Computed values

- ruthenium in No. 194, freestanding (11-20) thin film (t = 0.41 nm), 3 atomic layers: PBEsol on rescaled r2SCAN geometries (remark: functionals differ widely on its moments) largest atomic magnetic moment 0.00 μB
- Co in P63/mmc, cleavage through a sheet of Mo on Co sites in the (0001) plane, 4.78 Mo per nm² or 1 per 4 primitive cells of the plane, neutral cell, cut between atomic planes 1.98 Å apart: PBEsol largest atomic magnetic moment (at a rigid opening of 0.25 Å) 1.72 μB, largest atomic magnetic moment (at a rigid opening of 0.45 Å) 1.76 μB, largest atomic magnetic moment (at a rigid opening of 0.55 Å) 1.77 μB, largest atomic magnetic moment (at a rigid opening of 0.65 Å) 1.77 μB, largest atomic magnetic moment (at a rigid opening of 0.9 Å) 1.78 μB, largest atomic magnetic moment (at a rigid opening of 1.4 Å) 1.79 μB
- ruthenium aluminide in No. 221, freestanding (110) thin film (t = 0.84 nm), 4 atomic layers: PBEsol on rescaled r2SCAN geometries (remark: functionals differ widely on its moments) largest atomic magnetic moment 0.00 μB